Computed values

r2SCAN+U+rVV10 run on Cs2MnBr6 [Fm-3m] finished: volume = 32.6 Å3/atom
r2SCAN meta-GGA run on Sr6NiGe [P3m1] finished: volume = 43.8 Å3/atom